DFT results

Task: estimate the r²SCAN with half a core hole result for an O atom (neighbours Ga at 1.82 Å (which has 4 O), Ga at 1.85 Å (4 O), Zn at 1.94 Å (4 O)) in amorphous InGaZnO4 of low density (5.24 g/cm³) (defect-free, quenched sample 7, 1 eV broadening, energy scale calibrated to ZnO's measured peak) (remark: such values missed their lab check; a learned potential made the glass).
Answer: O K-edge absorption threshold (taken at a cross-section of 0.25 Mb) 532.98 eV, spectral centroid Ec of the oxygen K-edge absorption in the range 528 to 548 eV 539.18 eV, photon energy of the 1st of 2 absorption maxima at the oxygen K edge 536.2 eV and O K-edge XAS peak position (peak 2 of 2) 538.5 eV

Q: What does r²SCAN with half a core hole give for an O atom (neighbours Zn at 2.01 Å (which has 4 O), In at 2.14 Å (5 O), In at 2.14 Å (5 O), In at 2.37 Å (5 O)) in amorphous In-Ga-Zn oxide (In:Ga:Zn = 2:1:3) (defect-free, quenched sample 2, 1 eV broadening, energy scale calibrated to ZnO's measured peak) (remark: such values missed their lab check; a learned potential made the glass)?
A: The O K-edge absorption threshold (taken at a cross-section of 0.25 Mb) is 531.49 eV, the spectral centroid Ec of the oxygen K-edge absorption in the range 528 to 548 eV is 538.13 eV, the photon energy of the 1st of 2 absorption maxima at the oxygen K edge is 533.1 eV and the O K-edge XAS peak position (peak 2 of 2) is 538.6 eV.

Task: estimate the r²SCAN with a full core hole result for an O atom (of a hydroxyl; neighbours Ga at 1.87 Å (which has 4 O), Ga at 2.06 Å (5 O); H at 0.972 Å; 0.97 Å from the defect) at interstitial H (charge +1; as a hydroxyl; nearest metals Ga at 2.4 Å, Ga at 2.5 Å, Ga at 2.6 Å, Ga at 2.8 Å and Ga at 3.1 Å) in amorphous In-Ga oxide (In:Ga = 1:5) (1 eV broadening, energy scale calibrated to ZnO's measured peak) (remark: such values missed their lab check; a learned potential made the glass; includes a lasting rearrangement of the glass).
Answer: O K-edge absorption threshold (taken at a cross-section of 0.25 Mb) 534.15 eV, spectral centroid Ec of the oxygen K-edge absorption in the range 528 to 548 eV 539.60 eV, photon energy of the 1st of 3 absorption maxima at the oxygen K edge 537.1 eV, O K-edge XAS peak position (peak 2 of 3) 539.5 eV and energy of the 3rd of 3 peaks in the O K-edge XAS spectrum 547.0 eV

Q: What does r²SCAN with half a core hole give for a random O atom in amorphous In-Ga-Zn oxide (In:Ga:Zn = 4:2:3) (defect-free) (remark: such values missed their lab check; a learned potential made the glass)?
A: The ⟨E_onset⟩ of the O K edge (mean of 48 sites, σ_abs = 0.25 Mb, broadening 1 eV, aligned to exp. ZnO peak) is 531.82 eV, the onset energy E_onset of the O K absorption edge at 0.25 Mb (smallest of 48 site values, 1 eV broadening, calibrated against the measured ZnO peak) is 530.92 eV, the maximum O K-edge absorption onset over 48 sites (cross-section threshold 0.25 Mb, 1 eV broadening, calibrated to the measured ZnO peak) is 533.00 eV, the standard deviation (1σ) of the O K-edge absorption onset over 48 sites is 0.56 eV and the photon energy at which the O K-edge cross-section first reaches 0.25 Mb, averaged over the 4 sites bonded to 2 In and 1 Ga (1 eV broadening, calibrated to the measured ZnO peak) is 531.69 eV.

Q: What does r²SCAN with half a core hole give for an O atom (of a hydroxyl; neighbours Zn at 1.97 Å (which has 5 O), Zn at 2.05 Å (5 O), Zn at 2.09 Å (5 O); H at 0.969 Å; 0.97 Å from the defect) at interstitial H (charge +1; as a hydroxyl; nearest metals Zn at 2.4 Å, Zn at 2.5 Å, Zn at 2.5 Å, Zn at 2.6 Å and Zn at 2.6 Å) in amorphous In-Zn oxide (In:Zn = 1:5) (1 eV broadening, energy scale calibrated to ZnO's measured peak) (remark: such values missed their lab check; a learned potential made the glass; includes a lasting rearrangement of the glass)?
A: The O K-edge absorption threshold (taken at a cross-section of 0.25 Mb) is 533.90 eV, the spectral centroid Ec of the oxygen K-edge absorption in the range 528 to 548 eV is 540.33 eV, the photon energy of the 1st of 2 absorption maxima at the oxygen K edge is 539.1 eV and the O K-edge XAS peak position (peak 2 of 2) is 543.5 eV.

Task: estimate the r²SCAN with half a core hole result for an O atom (of a hydroxyl; neighbours Zn at 1.91 Å (which has 4 O), In at 2.16 Å (5 O), In at 2.17 Å (6 O); H at 1.073 Å; 1.07 Å from the defect) at interstitial H (charge +1; as a hydroxyl; nearest metals Zn at 2.4 Å, Zn at 2.5 Å, In at 2.6 Å, In at 2.7 Å and In at 2.7 Å) in amorphous In-Zn oxide (In:Zn = 1:3) (1 eV broadening, energy scale calibrated to ZnO's measured peak) (remark: such values missed their lab check; a learned potential made the glass).
Answer: O K-edge absorption threshold (taken at a cross-section of 0.25 Mb) 532.98 eV, spectral centroid Ec of the oxygen K-edge absorption in the range 528 to 548 eV 540.39 eV, photon energy of the 1st of 2 absorption maxima at the oxygen K edge 535.8 eV and O K-edge XAS peak position (peak 2 of 2) 542.5 eV

Task: estimate the r²SCAN with a full core hole result for an O atom (neighbours Ga at 1.91 Å (which has 4 O), Zn at 2.02 Å (4 O), Zn at 2.05 Å (4 O), In at 2.15 Å (5 O)) in amorphous In-Ga-Zn oxide (In:Ga:Zn = 2:2:1) (defect-free, quenched sample 8, 1 eV broadening, energy scale calibrated to ZnO's measured peak) (remark: such values missed their lab check; a learned potential made the glass).
Answer: O K-edge absorption threshold (taken at a cross-section of 0.25 Mb) 532.33 eV, spectral centroid Ec of the oxygen K-edge absorption in the range 528 to 548 eV 538.57 eV, photon energy of the 1st of 4 absorption maxima at the oxygen K edge 534.0 eV, O K-edge XAS peak position (peak 2 of 4) 538.2 eV, energy of the 3rd of 4 peaks in the O K-edge XAS spectrum 541.0 eV and energy position of peak 4 of 4 in the O K-edge X-ray absorption near-edge structure 545.4 eV

Task: estimate the r²SCAN with half a core hole result for an O atom (neighbours Zn at 2.10 Å (which has 4 O), In at 2.13 Å (5 O), In at 2.15 Å (6 O), In at 2.21 Å (6 O)) in amorphous In-Zn mixed oxide with a molar In-to-Zn ratio of 2:1 (defect-free, quenched sample 2, 1 eV broadening, energy scale calibrated to ZnO's measured peak) (remark: such values missed their lab check; a learned potential made the glass).
Answer: O K-edge absorption threshold (taken at a cross-section of 0.25 Mb) 531.30 eV, spectral centroid Ec of the oxygen K-edge absorption in the range 528 to 548 eV 538.42 eV, photon energy of the 1st of 4 absorption maxima at the oxygen K edge 533.4 eV, O K-edge XAS peak position (peak 2 of 4) 537.4 eV, energy of the 3rd of 4 peaks in the O K-edge XAS spectrum 540.4 eV and energy position of peak 4 of 4 in the O K-edge X-ray absorption near-edge structure 545.4 eV

Task: estimate the LAK with a full core hole on r²SCAN geometries result for an O atom (neighbours Ga at 1.88 Å (which has 4 O), In at 2.20 Å (5 O), In at 2.22 Å (6 O), In at 2.32 Å (6 O)) in amorphous multicomponent oxide with In, Ga and Zn cations in a mole ratio of 4:1:1 (defect-free, quenched sample 7, 1 eV broadening, energy scale calibrated to ZnO's measured peak) (remark: such values missed their lab check; a learned potential made the glass).
Answer: O K-edge absorption threshold (taken at a cross-section of 0.25 Mb) 532.39 eV, spectral centroid Ec of the oxygen K-edge absorption in the range 528 to 548 eV 538.21 eV, photon energy of the 1st of 3 absorption maxima at the oxygen K edge 534.0 eV, O K-edge XAS peak position (peak 2 of 3) 536.0 eV and energy of the 3rd of 3 peaks in the O K-edge XAS spectrum 540.5 eV

Q: What does r²SCAN with a full core hole give for an O atom (neighbours Ga at 1.88 Å (which has 4 O), Zn at 1.98 Å (4 O), Zn at 2.15 Å (5 O), In at 2.23 Å (6 O)) in amorphous In-Ga-Zn oxide (In:Ga:Zn = 2:1:1) (defect-free, quenched sample 8, 1 eV broadening, energy scale calibrated to ZnO's measured peak) (remark: such values missed their lab check; a learned potential made the glass)?
A: The O K-edge absorption threshold (taken at a cross-section of 0.25 Mb) is 532.24 eV, the spectral centroid Ec of the oxygen K-edge absorption in the range 528 to 548 eV is 538.71 eV, the photon energy of the 1st of 3 absorption maxima at the oxygen K edge is 534.5 eV, the O K-edge XAS peak position (peak 2 of 3) is 538.6 eV and the energy of the 3rd of 3 peaks in the O K-edge XAS spectrum is 541.7 eV.

Task: estimate the LAK with a full core hole on r²SCAN geometries result for an O atom (neighbours Ga at 1.90 Å (which has 5 O), In at 2.15 Å (6 O), Zn at 2.20 Å (5 O), In at 2.27 Å (5 O)) in amorphous multicomponent oxide with In, Ga and Zn cations in a mole ratio of 3:2:1 (defect-free, quenched sample 3, 1 eV broadening, energy scale calibrated to ZnO's measured peak) (remark: such values missed their lab check; a learned potential made the glass).
Answer: O K-edge absorption threshold (taken at a cross-section of 0.25 Mb) 531.99 eV, spectral centroid Ec of the oxygen K-edge absorption in the range 528 to 548 eV 538.53 eV, photon energy of the 1st of 4 absorption maxima at the oxygen K edge 534.1 eV, O K-edge XAS peak position (peak 2 of 4) 538.4 eV, energy of the 3rd of 4 peaks in the O K-edge XAS spectrum 541.4 eV and energy position of peak 4 of 4 in the O K-edge X-ray absorption near-edge structure 544.9 eV

Q: What does LAK with a full core hole on r²SCAN geometries give for an O atom (neighbours Ga at 1.85 Å (which has 4 O), Zn at 1.89 Å (4 O), Zn at 1.92 Å (4 O)) in amorphous multicomponent oxide with In, Ga and Zn cations in a mole ratio of 1:1:4 (defect-free, quenched sample 5, 1 eV broadening, energy scale calibrated to ZnO's measured peak) (remark: such values missed their lab check; a learned potential made the glass)?
A: The O K-edge absorption threshold (taken at a cross-section of 0.25 Mb) is 532.21 eV, the spectral centroid Ec of the oxygen K-edge absorption in the range 528 to 548 eV is 538.63 eV, the photon energy of the 1st of 3 absorption maxima at the oxygen K edge is 535.6 eV, the O K-edge XAS peak position (peak 2 of 3) is 543.6 eV and the energy of the 3rd of 3 peaks in the O K-edge XAS spectrum is 546.3 eV.

Q: What does LAK with a full core hole on r²SCAN geometries give for an O atom (neighbours Ga at 1.83 Å (which has 4 O), Ga at 1.92 Å (5 O), Zn at 1.93 Å (5 O)) in amorphous Ga-Zn mixed oxide with a molar Ga-to-Zn ratio of 1:1 (defect-free, quenched sample 1, 1 eV broadening, energy scale calibrated to ZnO's measured peak) (remark: such values missed their lab check; a learned potential made the glass)?
A: The O K-edge absorption threshold (taken at a cross-section of 0.25 Mb) is 532.30 eV, the spectral centroid Ec of the oxygen K-edge absorption in the range 528 to 548 eV is 538.90 eV, the photon energy of the 1st of 3 absorption maxima at the oxygen K edge is 534.7 eV, the O K-edge XAS peak position (peak 2 of 3) is 539.5 eV and the energy of the 3rd of 3 peaks in the O K-edge XAS spectrum is 544.0 eV.

Task: estimate the r²SCAN with a full core hole result for an O atom (neighbours Ga at 1.86 Å (which has 4 O), Ga at 2.08 Å (4 O), In at 2.13 Å (5 O), In at 2.47 Å (6 O); 2.46 Å from the defect) at an O vacancy (charge 0; the missing O was bonded to 1 In and 2 Ga; nearest metals In at 1.8 Å, Ga at 1.8 Å, Ga at 2.7 Å, Ga at 3.0 Å and In at 3.6 Å) in amorphous In-Ga mixed oxide with a molar In-to-Ga ratio of 2:1 (1 eV broadening, energy scale calibrated to ZnO's measured peak) (remark: such values missed their lab check; a learned potential made the glass; the structure isn't a minimum in HSE06; it may ionize in a larger cell).
Answer: O K-edge absorption threshold (taken at a cross-section of 0.25 Mb) 531.57 eV, spectral centroid Ec of the oxygen K-edge absorption in the range 528 to 548 eV 538.41 eV, photon energy of the 1st of 3 absorption maxima at the oxygen K edge 533.5 eV, O K-edge XAS peak position (peak 2 of 3) 535.8 eV and energy of the 3rd of 3 peaks in the O K-edge XAS spectrum 538.3 eV

Q: What does r²SCAN with a full core hole give for an O atom (neighbours Zn at 1.85 Å (which has 3 O), Zn at 1.97 Å (4 O), In at 2.11 Å (5 O), In at 2.46 Å (6 O)) in amorphous In-Zn mixed oxide with a molar In-to-Zn ratio of 1:2 (defect-free, quenched sample 7, rearranged to a lower form, 1 eV broadening, energy scale calibrated to ZnO's measured peak) (remark: such values missed their lab check; a learned potential made the glass)?
A: The O K-edge absorption threshold (taken at a cross-section of 0.25 Mb) is 531.42 eV, the spectral centroid Ec of the oxygen K-edge absorption in the range 528 to 548 eV is 538.55 eV, the photon energy of the 1st of 3 absorption maxima at the oxygen K edge is 532.4 eV, the O K-edge XAS peak position (peak 2 of 3) is 537.6 eV and the energy of the 3rd of 3 peaks in the O K-edge XAS spectrum is 542.9 eV.

Task: estimate the r²SCAN with half a core hole result for an O atom (neighbours Ga at 1.84 Å (which has 4 O), Ga at 1.85 Å (4 O), Ga at 2.00 Å (5 O)) in amorphous Ga-Zn oxide (Ga:Zn = 2:1) (defect-free, quenched sample 8, 1 eV broadening, energy scale calibrated to ZnO's measured peak) (remark: such values missed their lab check; a learned potential made the glass).
Answer: O K-edge absorption threshold (taken at a cross-section of 0.25 Mb) 532.95 eV, spectral centroid Ec of the oxygen K-edge absorption in the range 528 to 548 eV 539.36 eV, photon energy of the 1st of 3 absorption maxima at the oxygen K edge 535.2 eV, O K-edge XAS peak position (peak 2 of 3) 538.5 eV and energy of the 3rd of 3 peaks in the O K-edge XAS spectrum 546.8 eV

Task: estimate the r²SCAN with a full core hole result for an O atom (neighbours In at 2.06 Å (which has 5 O), In at 2.10 Å (5 O), In at 2.15 Å (6 O)) in amorphous In-Zn mixed oxide with a molar In-to-Zn ratio of 5:1 (defect-free, quenched sample 3, 1 eV broadening, energy scale calibrated to ZnO's measured peak) (remark: such values missed their lab check; a learned potential made the glass).
Answer: O K-edge absorption threshold (taken at a cross-section of 0.25 Mb) 531.00 eV, spectral centroid Ec of the oxygen K-edge absorption in the range 528 to 548 eV 538.18 eV, photon energy of the 1st of 3 absorption maxima at the oxygen K edge 532.7 eV, O K-edge XAS peak position (peak 2 of 3) 537.9 eV and energy of the 3rd of 3 peaks in the O K-edge XAS spectrum 541.3 eV

Q: What does r²SCAN with half a core hole give for an O atom (neighbours Ga at 1.91 Å (which has 4 O), Ga at 1.94 Å (5 O), Zn at 2.01 Å (4 O)) in amorphous In-Ga-Zn oxide (In:Ga:Zn = 1:3:2) (defect-free, quenched sample 8, 1 eV broadening, energy scale calibrated to ZnO's measured peak) (remark: such values missed their lab check; a learned potential made the glass)?
A: The O K-edge absorption threshold (taken at a cross-section of 0.25 Mb) is 532.32 eV, the spectral centroid Ec of the oxygen K-edge absorption in the range 528 to 548 eV is 538.75 eV, the photon energy of the 1st of 4 absorption maxima at the oxygen K edge is 534.5 eV, the O K-edge XAS peak position (peak 2 of 4) is 538.4 eV, the energy of the 3rd of 4 peaks in the O K-edge XAS spectrum is 540.6 eV and the energy position of peak 4 of 4 in the O K-edge X-ray absorption near-edge structure is 544.4 eV.

Q: What does r²SCAN with half a core hole give for an O atom (of a hydroxyl; neighbours In at 2.18 Å (which has 5 O), In at 2.18 Å (6 O), In at 2.39 Å (6 O); H at 0.976 Å; 0.98 Å from the defect) at interstitial H (charge +1; as a hydroxyl; nearest metals In at 2.5 Å, In at 2.6 Å, In at 2.7 Å, Ga at 2.8 Å and Ga at 2.8 Å) in amorphous In-Ga mixed oxide with a molar In-to-Ga ratio of 1:1 (1 eV broadening, energy scale calibrated to ZnO's measured peak) (remark: such values missed their lab check; a learned potential made the glass; includes a lasting rearrangement of the glass)?
A: The O K-edge absorption threshold (taken at a cross-section of 0.25 Mb) is 533.60 eV, the spectral centroid Ec of the oxygen K-edge absorption in the range 528 to 548 eV is 539.88 eV, the photon energy of the 1st of 2 absorption maxima at the oxygen K edge is 535.7 eV and the O K-edge XAS peak position (peak 2 of 2) is 539.8 eV.

Task: estimate the LAK with a full core hole on r²SCAN geometries result for an O atom (neighbours Zn at 2.04 Å (which has 4 O), Zn at 2.05 Å (4 O), Zn at 2.07 Å (4 O), In at 2.07 Å (4 O); 2.31 Å from the defect) at an O vacancy (charge +2; the missing O was bonded to 2 In and 2 Zn; nearest metals In at 2.1 Å, In at 2.2 Å, Zn at 2.4 Å, Zn at 2.7 Å and Zn at 3.3 Å) in amorphous In-Zn mixed oxide with a molar In-to-Zn ratio of 1:1 (1 eV broadening, energy scale calibrated to ZnO's measured peak) (remark: such values missed their lab check; a learned potential made the glass).
Answer: O K-edge absorption threshold (taken at a cross-section of 0.25 Mb) 530.62 eV, spectral centroid Ec of the oxygen K-edge absorption in the range 528 to 548 eV 538.28 eV, photon energy of the 1st of 3 absorption maxima at the oxygen K edge 535.5 eV, O K-edge XAS peak position (peak 2 of 3) 538.7 eV and energy of the 3rd of 3 peaks in the O K-edge XAS spectrum 544.1 eV

Task: estimate the LAK with a full core hole on r²SCAN geometries result for an O atom (neighbours Ga at 1.79 Å (which has 3 O), Ga at 1.87 Å (4 O), Zn at 2.01 Å (4 O); 3.62 Å from the defect) at an O vacancy (charge +2; the missing O was bonded to 1 In, 1 Ga and 1 Zn; nearest metals In at 2.1 Å, Zn at 2.3 Å, Ga at 2.6 Å, Ga at 3.7 Å and Ga at 3.9 Å) in amorphous multicomponent oxide with In, Ga and Zn cations in a mole ratio of 1:2:1 (1 eV broadening, energy scale calibrated to ZnO's measured peak) (remark: such values missed their lab check; a learned potential made the glass).
Answer: O K-edge absorption threshold (taken at a cross-section of 0.25 Mb) 531.80 eV, spectral centroid Ec of the oxygen K-edge absorption in the range 528 to 548 eV 538.73 eV, photon energy of the 1st of 2 absorption maxima at the oxygen K edge 533.8 eV and O K-edge XAS peak position (peak 2 of 2) 538.1 eV

Q: What does LAK with a full core hole on r²SCAN geometries give for an O atom (neighbours Ga at 1.86 Å (which has 5 O), Ga at 1.89 Å (5 O), In at 2.11 Å (5 O)) in amorphous In-Ga-Zn oxide (In:Ga:Zn = 1:4:1) (defect-free, quenched sample 7, 1 eV broadening, energy scale calibrated to ZnO's measured peak) (remark: such values missed their lab check; a learned potential made the glass)?
A: The O K-edge absorption threshold (taken at a cross-section of 0.25 Mb) is 531.99 eV, the spectral centroid Ec of the oxygen K-edge absorption in the range 528 to 548 eV is 538.66 eV, the photon energy of the 1st of 2 absorption maxima at the oxygen K edge is 534.8 eV and the O K-edge XAS peak position (peak 2 of 2) is 538.9 eV.

Task: estimate the LAK with a full core hole on r²SCAN geometries result for an O atom (neighbours Ga at 1.97 Å (which has 5 O), In at 2.15 Å (5 O), Ga at 2.15 Å (6 O), In at 2.28 Å (6 O)) in amorphous In-Ga mixed oxide with a molar In-to-Ga ratio of 1:2 (defect-free, quenched sample 1, 1 eV broadening, energy scale calibrated to ZnO's measured peak) (remark: such values missed their lab check; a learned potential made the glass).
Answer: O K-edge absorption threshold (taken at a cross-section of 0.25 Mb) 532.16 eV, spectral centroid Ec of the oxygen K-edge absorption in the range 528 to 548 eV 538.12 eV, photon energy of the 1st of 4 absorption maxima at the oxygen K edge 533.7 eV, O K-edge XAS peak position (peak 2 of 4) 535.5 eV, energy of the 3rd of 4 peaks in the O K-edge XAS spectrum 539.5 eV and energy position of peak 4 of 4 in the O K-edge X-ray absorption near-edge structure 542.3 eV

Task: estimate the r²SCAN with a full core hole result for an O atom (neighbours Zn at 1.83 Å (which has 4 O), Zn at 1.86 Å (4 O), Zn at 1.91 Å (4 O); 2.74 Å from the defect) at an O vacancy (charge +2; the missing O was bonded to 1 Ga and 2 Zn; nearest metals Ga at 2.4 Å, Zn at 2.7 Å, Zn at 2.7 Å, Zn at 2.7 Å and Zn at 2.8 Å) in amorphous Ga-Zn mixed oxide with a molar Ga-to-Zn ratio of 1:5 (1 eV broadening, energy scale calibrated to ZnO's measured peak) (remark: such values missed their lab check; a learned potential made the glass).
Answer: O K-edge absorption threshold (taken at a cross-section of 0.25 Mb) 531.74 eV, spectral centroid Ec of the oxygen K-edge absorption in the range 528 to 548 eV 538.77 eV, photon energy of the 1st of 2 absorption maxima at the oxygen K edge 536.6 eV and O K-edge XAS peak position (peak 2 of 2) 546.7 eV